Simulation summary

tetragonal Pd2EuSi2 in P4/nmm; DFT-LDA; net magnetization 1.35 μB/atom
HfZr2Ni4Ge4 in Immm; r²SCAN+rVV10; ΔHf -0.75 eV/atom
MnCo2Pt5Ni2 in P2/m; GGA-PBEsol; V/N 13.1 Å3/atom
rhombohedral AlIn6Sb7 in R3m, +0.75% [1-100] uniaxial strain; GGA-PBEsol; strain energy Es 0.335 meV/atom; uniaxial tensile stress (negative in compression) 0.433 GPa
tetragonal CrLaCl2F4 in I4/mmm, without spin polarization; BLYP; energy referenced to the state obtained from a ferromagnetic (FM) initial guess 2012 meV per Cr atom
orthorhombic SnZnAg2Ba in Imm2; rev-vdW-DF2 (remark: doubtful: it includes the strain energy of another functional's geometry); ΔHf -0.29 eV/atom
cubic GaAuLaCa in P-43m; SCAN+rVV10 (remark: doubtful: it includes the strain energy of another functional's geometry); energy relative to the ordered F-43m structure 32.70 meV/atom
rhombohedral ZrLaC2 in R-3m; SevenNet-l3i5 (machine-learned potential); elastic stiffness coefficient c44 59.42 GPa; Hill-averaged Poisson ratio 0.314; isotropic aggregate VP 6.186 km s⁻¹; transverse sound velocity vt of the polycrystalline aggregate 3.223 km s⁻¹; Debye temperature from elastic constants 424.0 K